How well do first-principles methods describe NdCo9Si2 (I41/amd)?

Lattice constant c
- calculated, PBE: 6.303 Å
- experiment: 6.328 Å (BaCd11-derived tetragonal, polycrystal, along c, X-ray diffraction)

Lattice constant a
- calculated, PBE: 9.711 Å
- experiment: 9.794 Å (BaCd11-derived tetragonal, polycrystal, along a, X-ray diffraction)